| formula | symmetry | system | method | remark | density of states within about 0.2 eV of the Fermi level [states/eV per atom] |
|---|---|---|---|---|---|
| Hf4ZrN4 (hafnium zirconium nitride) | I4/m, #87 | -1% biaxial strain in the (001) plane | r2SCAN | doubtful: the average over energy may be far from the value at the Fermi level itself, and can even change the other way | 0.434 |